Simulation summary

With PBEsol+DMFT, we obtain for tetragonal Sr2Fe2OS2Cl2 in I4/mmm (+2% strain along [001], no Poisson relaxation) a largest long-lived d-shell local moment in the paramagnetic state of 3.834 μ_B and a max. instantaneous d moment of 3.857 μ_B.
With TASK, we obtain for 8H-SiC in P63mc (at p = 2 GPa) a computed bandgap of 2.4 eV. Measurements on SiC (8H, P63mc) at ambient pressure find a band gap of 2.86 eV (indirect, exciton gap).